First-principles data

Crystal & System & Method & Remark & Initial-state average ICOHP of the back bonds to N left unbroken, for surface Ga that gains 1 added Br neighbors [eV] & avg. ICOHP (Ga–N back bonds, intact), after modification, surface Ga bound to 1 added Br [eV] \\
\hline
GaN(10$\bar{1}$0):NH$_2$,H (one NH$_2$ per top Ga, one H per top N) with 1.0 NH$_2$ nm⁻² → Br & 0.99 nm² slab cell & r2SCAN+rVV10 & from a provisional projection & -5.46 & -5.72 \\